Computed values

r2SCAN predicts that Sr2Sc2Ge2O (I4/mmm, #139) has a B0 of 62 GPa.
r2SCAN+rVV10 gives CaYBiSe4 (P2/m) (remark: with spin-orbit coupling) an E_compound − E_competing phases of 33 meV atom⁻¹.